Computed values

Task: estimate the r2SCAN result for an O atom (bonded to 3 Ga; 3.17 Å from the defect) at an O vacancy (charge +2; the missing O was bonded to 2 In and 1 Ga; nearest metals Ga at 1.9 Å, In at 2.4 Å, In at 2.6 Å, Ga at 3.5 Å and Ga at 3.5 Å) in InGaZnO4 (amorphous, quench rate = 270 K/ps) (remark: not checked against measurements; a learned potential made the glass; without the cell's charged background, about 0.2 eV higher per unit of positive charge; with the core hole its sign may differ).
Answer: initial-state contribution to the O 1s binding energy shift from the average over O atoms in the defect-free film 0.88 eV and change in the atom's initial-state O 1s binding energy on introducing the defect -0.03 eV